## first intermediate in the aqueous cleavage of the Si-Si bond of Si(SiH<sub>3</sub>)<sub>2</sub>F-SiH<sub>3</sub> (a cluster model of silicon) by NH<sub>2</sub>O⁻, 3 further explicit waters, etchant at 1 mol/L, associative path; at this point: adduct
ωB97M-V/SMD//B3LYP-D4 results
Si-Si Wiberg bond order (bond to the leaving group): 0.97
intrinsic atomic orbital charge on the central Si: 0.53 e
intrinsic atomic orbital charge on the leaving Si: 0.40 e
Si-O Wiberg bond order (new bond): 0.62

## second intermediate in the aqueous oxidation of the Si-Si bond of Si(SiH3)3-SiH3 (a cluster model of silicon) by H2O2 with HF, 3 further explicit waters, etchant at 1 mol/L, its parts already together, multistep oxidation; at this point: with the bond broken and nothing in its place
ωB97M-V/SMD//B3LYP-D4 results
Si-Si Wiberg bond order (bond to the leaving group): 0.14
intrinsic atomic orbital charge on the central Si: -0.52 e
intrinsic atomic orbital charge on the leaving Si: 1.04 e

## INT1 for the aqueous F⁻ cleavage of Si-Si in SiF<sub>3</sub>-Si(OH)<sub>3</sub> (cluster model of silicon), 3 further explicit waters, etchant at 1 mol/L, associative path; at this point: adduct
ωB97M-V/SMD//B3LYP-D4 results
Si-Si Wiberg bond order (bond to the leaving group): 0.81
intrinsic atomic orbital charge on the central Si: 1.57 e
intrinsic atomic orbital charge on the leaving Si: 1.45 e

## TS2 for aqueous cleavage of the Si-Si bond of Si(OH)<sub>3</sub>-Si(SiH<sub>3</sub>)<sub>3</sub> (silicon cluster model) by OH⁻, 3 further explicit waters, etchant at 1 mol/L, associative path; at this point: Si-Si breaks
ωB97M-V/SMD//B3LYP-D4 results
Si-Si Wiberg bond order (bond to the leaving group): 0.47
intrinsic atomic orbital charge on the central Si: 1.74 e
intrinsic atomic orbital charge on the leaving Si: -0.43 e